Simulation summary

WZn₂O₄ [C2/c] by PBEsol → cell volume per atom 13.3 Å^3/atom
Al₅ScN₆ [P31m] by LDA → cell volume per atom 10.8 Å^3/atom